Computed values

We ran r2SCAN+rVV10 on a loss peak (mostly the antisymmetric C-H stretch of CH3 bonded to C) in the infrared difference spectrum (after less before, reacting groups only, field normal to the surface, 20 cm-1 line width) of the step O-H* + O-ZnEt* → (O)2Zn* + C2H6 (earlier: ZnEt2 binds at O-H and loses Et as C2H6) on a-InGaZnO4 surface at a coverage of 6.9 OH/nm² (1.2 nm² supercell) (remark: not checked against measurements; one small patch, and a learned potential made the glass; the product may have lower forms) and found that its IR intensity loss per cell (equivalent single line of the same peak height) is 35 km/mol. We ran harmonic transition-state theory on r2SCAN+rVV10//rev-vdW-DF2 on the reaction AlCpCl2* → AlCl2* + (Cp)* on Al-terminated D023-ZrAl3(110) (remark: the same calculation in rev-vdW-DF2 missed its lab check on barriers) and found that its log₁₀ of the forward rate constant k_f (s⁻¹) at 200 °C is 9.2, its log₁₀ of the forward rate constant k_f (s⁻¹) at 300 °C is 9.9, its log₁₀ of the forward rate constant k_f (s⁻¹) at 400 °C is 10.3, its lg(k_rev/s⁻¹) at 300 °C, site-normalised, unit coverages is 10.5 and its log10 of the probability of reaction per surface impingement from the gas at 300 °C is 0.0. When an H atom (neighbours Ga at 1.51 Å (which has 3 O); nearest O at 2.10 and 2.59 Å) at an O vacancy with one H 3.4 Å away (charge +1; as H on metal; the missing O was bonded to 1 In and 3 Ga; the metals nearest to the vacant site are Ga at 1.8 Å, Ga at 2.0 Å, Ga at 2.2 Å, In at 2.7 Å and Ga at 3.3 Å) in amorphous In-Ga mixed oxide with a molar In-to-Ga ratio of 1:2 is calculated with LAK on r2SCAN geometries (remark: such values missed their lab check, which had only other elements; a learned potential made the glass), the electric quadrupole coupling constant C_Q of the ²H nucleus is 0.093 MHz and the EFG tensor asymmetry is 0.04. We ran DFT (r2SCAN) on an Os substitutional on Ti in rutile titanium dioxide (net magnetization 3 μB (q = +1), 2 μB (q = 0)) (remark: depends on the cell's size; such energies were too low in their lab check) and found that its vertical excitation energy from the defect level to the CBM, initial charge state 0 is 1.36 eV. When a Zn atom (bonded to 4 O; 3.26 Å from the defect) at interstitial H (charge +1; as a hydroxyl; nearest metals Zn at 2.5 Å, Zn at 2.5 Å, Ga at 2.7 Å, Zn at 2.9 Å and Zn at 3.3 Å) in amorphous Ga-Zn mixed oxide with a molar Ga-to-Zn ratio of 1:5 is calculated with HSE06 on r2SCAN geometries (remark: such values missed their lab check; a learned potential made the glass), the C_Q (e²qQ/h) of ⁶⁷Zn is 14.0 MHz. When Ir diffusion along the (10-11)[1-210] symmetric tilt grain boundary in hcp Ru is calculated with DFT-PBEsol (remark: the same calculation in r2SCAN missed its lab check), the E_m of the substitutional Ir–Ru vacancy pair along [1-210] is 2.01 eV and the E_m of the substitutional Ir–Ru vacancy pair along [10-1-2] is 2.80 eV. When the reaction cyclo[C(CH2)CCCHCH(O)]* + O* → cyclo[C(CH)CCCHCH(O)]* + OH* on Ir(100) is calculated with optB88-vdW//rev-vdW-DF2 (remark: not checked against measurements), the reaction energy at infinite separation of the adsorbed species is 0.30 eV. We ran LC-ωPBE-D3(BJ)/SMD//B3LYP-D4 on the aqueous cleavage of the Ti-O bond of Ti(OH)F2-OTi(OH)3 (a cluster model of TiO2) by HF (3 further explicit waters, etchant at 1 mol/L, an alternative to the lowest path found, a path on which the metal first binds the new group) (remark: this method missed its lab check; the metal has fewer neighbors than in many solids, so may react far more easily than its film; the metal may hold too few waters; ωB97M-V's barriers on metals are below measured ones; forms with a further bridge, which can be much lower, were left out) and found that its ΔG‡ at 25 °C (maximum rise in G from the reactants or any prior minimum) is 54.0 kJ/mol. When a Zn atom (bonded to 4 O; 3.22 Å from the defect) at an O vacancy holding one H (charge -1; as H on metal; the missing O was bonded to 1 In, 1 Ga and 1 Zn; nearest metals Zn at 1.7 Å, Ga at 1.7 Å, In at 2.3 Å, In at 2.8 Å and Zn at 3.2 Å) in a-InGaZnO (In:Ga:Zn = 2:1:3) is calculated with HSE06 on r2SCAN geometries (remark: such values missed their lab check; a learned potential made the glass; it may ionize in a larger cell; metals trap two of the electrons, and in HSE06 such forms are almost never as stable as charge +1), the C_Q (e²qQ/h) of ⁶⁷Zn is -10.3 MHz. When an Ag substitutional on Si in β-silicon nitride (charge 0, spin 3/2, about Cs symmetry, nucleus: N with 2 Si at 1.71 Å and 1 Ag at 2.05 Å, 3.07 Å from the atom with the most spin) is calculated with r2SCAN on HSE06 geometries (remark: in a test radical the isotropic part was over 25% off the all-electron value), the isotropic hyperfine parameter A_iso of ¹⁴N is 18.1 MHz and the ¹⁴N anisotropic hyperfine constant b (A∥ = a + 2b) is 5.68 MHz. When a surface C atom (bonded to 3 C, and to C of the adsorbate; 0.1 Å above the adsorbate-free surface's top heavy atom) beside intact adsorbed acetic acid on bare diamond(100), with symmetric dimers (2×1) (coverage 0.99 per nm²) is calculated with r2SCAN on r2SCAN+rVV10 geometries (remark: a lower magnetic state wasn't used; at best metastable, as a reacted form is lower), the ground-state Bader charge of C is -0.01 e and the q_Bader(C) with the core hole (hole charge included) is -0.92 e. When the gas-phase protolysis WH(O)F3 + H2 → WH2(O)F2 + HF is calculated with PW6B95-D3(BJ)//ωB97X-D3(BJ) (ωB97X-V for some structures) (remark: the same calculation in ωB97M-V missed its lab check on activation energies), the enthalpy of activation at 298 K (singlet pathway, from separated reactants) is 152.1 kJ/mol. We ran LAK on r2SCAN geometries on an O atom (bonded to 3 In and 1 Zn; 3.84 Å from the defect) at an O vacancy (charge +2; the missing O was bonded to 2 In and 1 Zn; nearest metals Zn at 2.2 Å, In at 2.3 Å, In at 2.9 Å, Ga at 3.0 Å and In at 3.6 Å) in a-InGaZnO (In:Ga:Zn = 10:1:1) (remark: such values missed their lab check; a learned potential made the glass) and found that its oxygen-17 quadrupolar coupling C_Q is 3.10 MHz. When the band of the N-H stretch of NH bonded to C and Hf (one mode per cell) at the reacting site after the step O-HfCl3* + MeNH2 → O-HfCl2(NHMe)* + HCl (earlier: HfCl4 binds at O-H and loses Cl as HCl) on hydroxylated (101) face of α-cristobalite SiO2 with 4.9 OH nm⁻² present as single silanols (1.6 nm² supercell) is calculated with r2SCAN+rVV10 (remark: such values missed their lab check in r2SCAN+rVV10; the product may have lower forms), the ω_harm is 3457 cm-1, the anharmonic wavenumber estimated from a Morse potential is 3297 cm-1 and the harmonic frequency with H replaced by D is 2524 cm-1. We ran rev-vdW-DF2//r2SCAN+rVV10 on the reaction O(surface) + Br2(g) → 2 Br(surface) + 1/2 O2(g) on initially bare rutile SnO2(110), after replacing 4.7 O per nm² by 2 Br each (1.29 nm² cell) (remark: not checked against measurements; sensitive to the slab's thickness) and found that its average reaction energy from zero to this coverage is 0.17 eV. We ran harmonic transition-state theory on r2SCAN+rVV10//rev-vdW-DF2 on the reaction SiH3CH3* → SiH2CH3* + H* on Si-terminated tetragonal MoSi2(112) precovered with 16.9 Si per nm² (1.24 nm² cell) (remark: the same calculation in rev-vdW-DF2 missed its lab check on clean surfaces' barriers; the layer has a lower arrangement that the search missed; the surface itself rearranges; counts from the reactant's rearranged layer) and found that its log10 of the probability of reaction per surface impingement from the gas at 300 °C is -3.1.